crystal  space group  case  method  remark  formation energy per atom [eV atom⁻¹]
trigonal CGePbSn  P3m1, No. 156  -  PBEsol  -  0.74
Mg2ZrGeO6  R3  -  PBE  -  -2.57
Ni4BiB3O10  Cm  -  PBE+U  -  -1.93
monoclinic CNZr2  C2/c, No. 15  -  PBEsol  -  -1.50
rhombohedral BiC2CuO6  R-3, No. 148  -  PBE+D3(BJ)  doubtful: it includes the strain energy of another functional's geometry  -1.15
rhombohedral AlBiO6Sc2  R3, No. 146  -  RPBE  -  -2.71
hexagonal Al6CuIr  P-6m2, No. 187  -  optB88-vdW  -  -0.29
tetragonal NbO6Pb2Ru  P4/mmm, No. 123  -  MACE-MPA-0 (machine-learned potential)  -  -1.66
Zr2NbCN2  Imm2  -  optB88-vdW  -  -1.48
InAlO3  Pm-3m  -  r²SCAN  -  -2.14
TaNbCN  P3m1  -  PET-OMAD-S (machine-learned potential)  -  -0.44
monoclinic CdO4SnZn2  Pm, No. 6  -  PBE  -  -1.20
TaTiN2  P-6m2  -  PBEsol  -  -1.50
rhombohedral AlInO6Zn3  R3m, No. 160  -  revPBE  doubtful: it includes the strain energy of another functional's geometry  -1.50
MoWO5  I4mm  -  LDA  doubtful: it includes the strain energy of another functional's geometry  -2.18
orthorhombic Br3ClNa2Pd  Amm2, No. 38  -  PBEsol  -  -1.16
MgCd4O5  P63mc  -  PBEsol  -  -1.33
InGa2AlO6  R3  -  PBEsol  -  -2.14
tetragonal LaNbO6Sn2  P4/mmm, No. 123  -  PBEsol  -  -1.79
HfSnO4  R-3m  -  PBE  -  -2.43
skutterudite As12LaOs4  -  -  PET-MAD-S 1.6 (machine-learned potential)  -  -0.44
rhombohedral GeHf2O8Zr  R3m, No. 160  -  PBEsol  -  -2.95
BaCr2Sb2S  P4/mmm  -  PBEsol  -  -0.48
tetragonal ordered Sc0.6Al0.4N  I4/mmm, No. 139  -  LAK  doubtful: it includes the strain energy of another functional's geometry  -1.70
monoclinic O8RhSr4Ta  C2/m, No. 12  -  PBEsol  -  -2.64
HfMoN2  P-6m2  -  PBE  -  -0.83
trigonal F6LiMnZn  P321, No. 150  -  PBE+U  -  -2.80
Mo3S4Se2  -  atomically thin sheet  PET-OMat-S (machine-learned potential)  -  -0.83
hexagonal B7N8Sb  P-6m2, No. 187  -  PET-OMAD-S (machine-learned potential)  doubtful: it includes the strain energy of another functional's geometry  0.25
tetragonal Si2Sn  I-4m2, No. 119  -  PET-OMAD-S (machine-learned potential)  -  0.13
CaPt2Cd  Fm-3m  -  AM05  -  -0.45
tetragonal ordered Hf0.75Zr0.25S2  P-4m2, No. 115  -  SevenNet-l3i5 (machine-learned potential)  -  -1.33